crystal & space group & functional & D(E) averaged from about 0.4 eV below to about 0.4 eV above E$_{F}$ [states/eV per atom] \\
\hline
orthorhombic TaMo$_{3}$S$_{8}$ & Imm2 & r²SCAN+D3(BJ) & 0.248 \\